{"compound": "B2 IrLu", "space_group": "Pm-3m", "method": "OFR2", "formation enthalpy [eV/atom]": -0.95, "experimental value": "formation enthalpy -171 kJ/mol (298 K, high temperature calorimetry)"}
{"compound": "CsCl-type CsAu", "space_group": "Pm-3m", "system": "on the r2SCAN structure", "method": "r2SCANh", "calculated E_g^dir [eV]": 2.19}